First-principles data

At the rMS-RPBEl level, the Si₂CGe(100) surface (No. 5) (17.2 Å thick) shows an IP of 4.92 eV. According to DFT-r2SCAN, the Pb₄CdS₃Se₂(100) surface (No. 107) (4.2 Å thick) has an IP of 5.28 eV. According to DFT (LDA), the (110) surface of CaGaI3 (C2/m) (19.4 Å film) has an IP of 6.06 eV. According to DFT-r2SCAN, the Ca₂ZnNAs(100) surface (No. 11) (6.3 Å thick) has an IP of 2.42 eV. At the DFT-r2SCAN level, the K₂LaReN₄(100) surface (No. 82) (9.1 Å thick) shows an IP of 4.42 eV. At the DFT-PBEsol level, the CaSn₂S₃(110) surface (No. 139) (11.4 Å thick) shows an IP of 4.24 eV. At the HSEsol+SOC level, the SrNiH₆(112̄0) surface (No. 166) (4.7 Å thick) shows an IP of 6.43 eV. According to DFT (LDA), the AgZn₂BO₄(100) surface (No. 121) (4.7 Å thick) has an IP of 6.61 eV. At the DFT-HSE06 level, the ilmenite-type MgGeO₃(101̄1) surface (12.3 Å thick) shows an IP of 7.06 eV. According to PBEsol+D3(BJ), the (100) surface of BaAg2GeS4 (I222) (10.0 Å film) (remark: doubtful: a label or description may not fit the structure that was computed) has an IP of 5.23 eV. According to DFT-PBEsol, the Sr₅SnSe₆(010) surface (No. 12) (6.5 Å thick) has an IP of 3.24 eV. According to HISS, the NbCoP(010) surface (No. 62) (7.1 Å thick) has an IP of 4.49 eV. At the r2SCAN+rVV10 level, the CaMgGe(001) surface (No. 129) (14.6 Å thick) shows an IP of 2.24 eV. At the WC level, the PbSnS₂(010) surface (No. 59) (5.8 Å thick) shows an IP of 4.31 eV. At the r2SCAN+D3(BJ)-ATM level, the BaH₂TeO₂F₄(100) surface (No. 31) (4.1 Å thick) shows an IP of 7.05 eV. At the HSE03+SOC level, the (100) surface of CuInS2 (Pnma) (19.2 Å film) shows an IP of 6.34 eV. When CuInS2 (I-42d) is measured, the ionisation energy is 5.05 eV. At the HSE12 level, the Mg₂SeTe(112̄0) surface (No. 160) (19.7 Å thick) shows an IP of 6.38 eV. At the DFT-PBEsol level, the GaAl₃As₂Sb₂(112̄0) surface (No. 156) (10.4 Å thick) shows an IP of 5.00 eV. According to HISS+SOC, a nanosheet of Mo₂STe₃ (No. 12) (number of layers: 3) (remark: doubtful) has an IP of 5.37 eV. At the GAM level, the CsRbCaCl₄(100) surface (No. 107) (8.0 Å thick) shows an IP of 5.92 eV. According to DFT-PBEsol, the (001) surface of BiF2Cl (Cmcm) (7.2 Å film) has an IP of 7.88 eV. At the HISS level, a nanosheet of H₂Cd₂O₃ shows an IP of 5.07 eV. At the r2SCAN+D3(BJ)-ATM level, the Ca₂CdAsBi(110) surface (No. 36) (8.6 Å thick) shows an IP of 3.14 eV. According to DFT-PBEsol, the Pb₆S₅Te(110) surface (No. 10) (7.3 Å thick) has an IP of 5.12 eV. At the HSEsol level, the RaF₂(110) surface (No. 225) (4.5 Å thick) shows an IP of 7.98 eV. At the HISS+SOC level, the ScAgTe₂(112̄0) surface (No. 164) (10.4 Å thick) shows an IP of 5.71 eV. According to optB86b-vdW, the (010) surface of Pb2CdSe2Te (Immm) (12.1 Å film) has an IP of 4.49 eV. According to optB88-vdW, the K₂SnBr₄(100) surface (No. 12) (6.2 Å thick) has an IP of 5.13 eV. At the DFT-HSE06 level, the Sr₂AuN(112̄0) surface (No. 166) (5.7 Å thick) shows an IP of 2.93 eV. At the optPBE-vdW level, the Cs₅HF₄(110) surface (No. 87) (13.4 Å thick) shows an IP of 3.34 eV. According to DFT-r2SCAN, the SnGe₄C(010) surface (No. 8) (3.8 Å thick) has an IP of 4.86 eV. According to DFT-HSE06, a nanosheet of Pt₂S₃Se (remark: doubtful) has an IP of 6.97 eV.